With LDA, we obtain for Mg3S2Te in P3m1 a harmonic mean of the directional hole effective masses of 0.430 mₑ.
With PBE, we obtain for ZrMoN2 in P-6m2 a N(E) within ~0.2 eV of EF of 0.431 states/eV per atom and an average band velocity magnitude at EF of 4.473 10⁵ m/s.